## BaAg2TiSe4 (I222)
MACE-MPA-0 (machine-learned potential) results
atomic volume: 27.6 Å^3/atom

## Ge1 O4 Sn1 (Cmmm)
PBEsol results
heat of formation: -1.54 eV atom⁻¹

## Ge4S2SeTe (Pm), Bi substituting for Te, 1 in 4
MS2 results
remark: doubtful: it includes the strain energy of another functional's geometry
ΔE_sub: 1.02 eV

## Hf6 In1 N8 Zr1 (I4/mmm), neutral vacant Hf site (Va_Hf), 32 atoms/cell
PBEsol results
average outward movement of the atoms coordinating the defect site: 0.066 Å
maximum atomic displacement in the host lattice: 0.083 Å

## Ge2 Mg1 O5 (Pc), P dopant on an O site (P_O) (site 2 of 10), substituted fraction x = 1/20
PBE+D3 results
remark: doubtful: it includes the strain energy of another functional's geometry
ΔE_sub: 4.19 eV

## Se4 Sn1 Ti1 (C2/m), nanosheet, 1 ML
PBEsol results
density of states within about 0.2 eV of the Fermi energy: 0.212 states/eV per atom

## C1 Ge6 Si1 (11-20) surface (P3m1), film thickness 7.6 Å
PBEsol results
mean nearest-neighbour distance: 2.233 Å
geometric slab thickness excluding atomic radii: 6.963 Å
closest atom–atom distance: 1.882 Å

## HfZr2N3 (I4/mmm), (001) surface, 13.7 Å film
PBE results
density of states within about 0.2 eV of the Fermi energy: 0.338 states/eV per atom

## Pb1 S2 Sn1 (10-10) surface (R-3m), film thickness 8.3 Å
LAK results
electron affinity (EA): 3.83 eV

## Ge3Si3N8 (Pm), B substituting for Si (site 1 of 3), 1 in 6
r2SCAN results
remark: doubtful
total spin moment per cell: 0.308 Bohr magnetons
maximum spin magnetic moment on a single atom: 0.180 Bohr magnetons

## Mg1 O2 Zn1 (Amm2), N dopant on an O site (N_O) (next to 2 Mg and 3 Zn), -0.5% biaxial strain in the (10-10) plane, 1/16 doping
PBEsol results
remark: doubtful
total spin moment per cell: 0.208 Bohr magnetons
maximum spin magnetic moment on a single atom: 0.047 Bohr magnetons

## t-zirconia (1 0 0) surface, film thickness 9.1 Å
PBEsol results
valence band maximum below the vacuum level: 5.10 eV

## lithium gallium selenide (LiGaSe2) (R3m), neutral Se self-interstitial (Se_i), 28 atoms/cell
PBE results
calculated widest DOS gap near the Fermi level EF: 0.358 eV
calculated HOMO-LUMO gap: 0.358 eV
experiment: undoped LiGaSe2 (Pna21): band gap 3.65 eV (single crystal, 298 K)

## WMoS4 (Cm), sheet, 2 layers
PBE0@PBE results
remark: doubtful
electron affinity (EA): 3.47 eV

## Janus PtSSe (P3m1), nanosheet, 3-layer-thick film
optB88-vdW results
remark: doubtful
valence band maximum below the vacuum level: 5.76 eV

## Au1 Ga1, thin (001)-oriented layer, ca. 13 Å thick
LDA results
density of states within about 0.2 eV of the Fermi energy: 0.337 states/eV per atom

## 3R-copper aluminum oxide
r2SCAN results
calculated Eg: 2.25 eV

## γ-copper(I) chloride (1 1 0) surface, film thickness 5.6 Å
PBE results
electron affinity (EA): 2.93 eV

## C4 Ge2 Si5 Sn1 (P1), neutral Si self-interstitial (Si_i), 24 atoms/cell
r2SCAN results
density of states within about 0.4 eV of the Fermi energy: 0.110 states/eV per atom

## I2 K1 Na1 (11-20) surface (R-3m), film thickness 9.4 Å
HSEsol results
calculated minimum direct band gap: 4.399 eV

## Mo1 O6 W1 (P4mm), neutral Mo-on-W antisite (Mo_W), 32 atoms/cell
r2SCAN results
average outward movement of the atoms coordinating the defect site: -0.009 Å
maximum atomic displacement in the host lattice: 0.019 Å

## Ta3AlC2 MAX phase, Fe dopant on an Al site (Fe_Al), Fe doping level: 25%
optB86b-vdW results
density of states within about 0.4 eV of the Fermi energy: 0.321 states/eV per atom
near-EF spin polarization: 1.09 %
total spin moment per cell: 1.615 Bohr magnetons
maximum spin magnetic moment on a single atom: 1.631 Bohr magnetons

## 9R-zinc sulfide (11-20) surface, film thickness 5.8 Å
PBE results
valence band maximum below the vacuum level: 6.18 eV
experiment: ZnS (phase not stated): ionisation energy 7.5 eV

## Ag1 Bi2 Ir1 Lu2 (R3m), Zn dopant on an Ag site (Zn_Ag), substituted fraction x = 1/4
PBEsol results
cell parameter a: 4.680 Å
c-axis length: 22.89 Å
mean dopant-site bond length (CN = 8): 2.911 Å
volumetric strain based on volume per atom: -0.001 %

## Ga1 In1 Se1 Te1 (R3m), nanosheet, 2-layer-thick film
SCAN results
calculated minimum direct band gap: 0.508 eV

## Pd1 Pt1 S1 Te1 (R3m)
r2SCAN results
density of states within about 0.2 eV of the Fermi energy: 0.527 states/eV per atom
mean magnitude of the group velocity on the Fermi surface: 6.455 10⁵ m/s

## löllingite-type ruthenium diarsenide, Co dopant on a Ru site (Co_Ru), substituted fraction x = 1/8
PBEsol results
remark: doubtful: the moment doesn't fit the electron count, so bands are partly filled on this k-mesh
total spin moment per cell: 0.856 Bohr magnetons
maximum spin magnetic moment on a single atom: 0.560 Bohr magnetons

## hafnium carbide (HfC), thin (001)-oriented layer, thickness ~12 Å, W replacing the outermost Hf atoms
r2SCAN results
calculated Eg: 0.00 eV

## bct carbon (I4/mmm), neutral lattice vacancy (Va_C), 32 atoms per supercell, pure elements as reference
PBE results
remark: doubtful: it includes the strain energy of another functional's geometry
E_f: 6.03 eV
experiment: C (graphite, P63/mmc): vacancy formation energy 7 eV (experimental estimate)

## Al1 Ga1 In2 O6 (P-6m2), neutral Cu interstitial (Cu_i), 30 atoms per supercell, pure elements as reference
PBEsol results
E_f: 3.85 eV

## Nb2 Ru2 Ta1 W1 (P4mm), Hf dopant on a Ta site (Hf_Ta), substituted fraction x = 1/4
r2SCAN results
density of states within about 0.4 eV of the Fermi energy: 0.775 states/eV per atom

## GaAl2AsSb2 (Imm2), (010) surface, 19.1 Å film
r2SCAN results
mean nearest-neighbour distance: 2.532 Å
geometric slab thickness excluding atomic radii: 17.49 Å
closest atom–atom distance: 2.431 Å